Computed values

Task: estimate the PBEsol result for Ti₃V₃C₄Si₂ (space group P3m1, no. 156) (remark: without LO-TO splitting).
Answer: highest zone-center phonon frequency 718 cm-1

Task: estimate the LDA (VWN) result for Y₄PNS₂ (space group P2/m, no. 10).
Answer: density of states within about 0.2 eV of the Fermi level 0.307 states/eV per atom

Task: estimate the HSE06 result for Ca₂LaTaO₆ (calcium lanthanum tantalum oxide) (space group C2/m, no. 12).
Answer: computed smallest direct gap 5.127 eV

Task: estimate the HSE06 result for Zn₂CdHgS₃Se (space group Amm2, no. 38) (+0.75% (100) biaxial strain).
Answer: computed band gap 1.49 eV

Task: estimate the r²SCAN result for CdMgSSe (space group P3m1, no. 156) (remark: without LO-TO splitting).
Answer: highest zone-center phonon frequency 370 cm-1

Task: estimate the r²SCAN result for intermetallic Cr₄Mg (space group I4/m, no. 87).
Answer: volume 12.5 Å³/atom

Q: What does PBEsol give for Al₄SiO₈ (space group C2/m, no. 12)?
A: The formation energy is -2.99 eV/atom.

Task: estimate the SevenNet-0 (machine-learned potential) result for dicalcium germanate (space group Pbam, no. 55) (remark: without LO-TO splitting).
Answer: highest zone-center phonon frequency 650 cm-1

Task: estimate the MACE-MPA-0 (machine-learned potential) result for NaLi2O9 (space group Imm2) (remark: doubtful: it relaxed to a cell whose proportions differ from the given one's by over 8%; without LO-TO splitting).
Answer: highest zone-center phonon frequency 956 cm-1

Task: estimate the HSEsol+SOC result for intermetallic CaYPt₂ (space group P4/mmm, no. 123).
Answer: volume 20.6 Å³/atom

Q: What does PBEsol give for BeLi₂SiTe₄ (space group I4̄, no. 82)?
A: The long-wavelength refractive index (mean over directions) is 2.690.

Task: estimate the HSE06 result for Mg₂CuAlSe₄ (magnesium copper aluminum selenide) (space group I4̄2m, no. 121) (-1.5% (100) biaxial strain) (remark: without LO-TO splitting).
Answer: highest zone-center phonon frequency 359 cm-1

Q: What does rSCAN give for fluorite-type AuIn₂?
A: The computed band gap is 0.00 eV.
In experiments on it, the band gap is 0 eV (a metal, no gap).

Task: estimate the PBEsol result for LaYSe₄ (lanthanum yttrium selenide) (space group C2/m, no. 12).
Answer: bulk modulus 60 GPa

Task: estimate the r²SCAN result for intermetallic SrPt₂ (space group Fd3̄m, no. 227).
Answer: formation energy -0.95 eV/atom

Task: estimate the MACE-MPA-0 (machine-learned potential) result for intermetallic SrMgZnAl₂ (space group I4̄m2, no. 119).
Answer: formation energy -0.16 eV/atom

Task: estimate the DSH result for Hf₂N₂Se (space group Immm, no. 71).
Answer: computed band gap 3.21 eV

Task: estimate the HSE06 result for Al₂B₃N₅ (space group R3m, no. 160).
Answer: computed band gap 4.06 eV

Task: estimate the PBEsol result for SiO2 (space group C2) (-0.75% uniaxial strain along [100]).
Answer: lowest optical phonon at the zone centre (negative if imaginary) 46.25 cm⁻¹, mean electronic relative permittivity 2.061 and long-wavelength refractive index (mean over directions) 1.436
When unstrained SiO2 (amorphous) is measured, the electronic permittivity is 2.15 (high-frequency dielectric constant). When unstrained SiO2 (quartz, P3121) is measured, the refractive index is 1.544 (at 589 nm, birefringent).

Task: estimate the r²SCAN result for intermetallic Ti₃WAu₂ (space group P4/mmm, no. 123) (remark: doubtful).
Answer: largest spin moment on one atom 1.047 μB

Q: What does EAM (force field) give for intermetallic Ti₂W₅ (space group R3̄m, no. 166) (remark: without LO-TO splitting)?
A: The highest zone-center phonon frequency is 298 cm-1.

Task: estimate the PBEsol result for P₄SeTe₅ (space group C2/m, no. 12) (remark: doubtful).
Answer: density of states within about 0.2 eV of the Fermi level 0.377 states/eV per atom

Q: What does HSE03 give for InAl₂P₃ (indium aluminum phosphide) (space group Immm, no. 71) (cell parameters taken from GaAl₂P₃)?
A: The computed band gap is 0.00 eV.

Task: estimate the SCAN result for intermetallic ScRhCu₄ (space group F4̄3m, no. 216).
Answer: formation energy -0.31 eV/atom

Task: estimate the PET-OMat-S (machine-learned potential) result for NbWSi (niobium tungsten silicide) (space group Fmmm, no. 69).
Answer: volume 15.5 Å³/atom

Task: estimate the SCAN+rVV10 result for Sn₆As₅P (space group Cm, no. 8).
Answer: energy of mixing from SnP and SnAs in the C2/m structure 2.643 meV/atom

Task: estimate the RPA@r²SCAN result for intermetallic Ru₂Pt (space group I4/mmm, no. 139).
Answer: formation energy -0.02 eV/atom

Q: What does HSE06 give for Ti₄Ni₄In₂BiSb (space group I4̄, no. 82)?
A: The lowest optical phonon at the zone centre (negative if imaginary) is 91.65 cm⁻¹.

Task: estimate the MS-PBEl result for Cd3ZnS2Se2 (space group R3m).
Answer: formation energy -0.60 eV/atom

Q: What does PBEsol give for NaAlAsH (space group P6₃mc, no. 186)?
A: The volume is 18.4 Å³/atom.

Q: What does HSE06 give for PdWP2 (space group P63/mmc) (on the lattice of NiWP2)?
A: The density of states within about 0.2 eV of the Fermi level is 0.178 states/eV per atom.

Task: estimate the r²SCAN+rVV10 result for YScIn₂N₄ (yttrium scandium indium nitride) (space group C2/m, no. 12) (-2.4% (001) biaxial strain).
Answer: energy relative to the unstrained cell 17.53 meV/atom and mean in-plane stress, positive in tension -9.665 GPa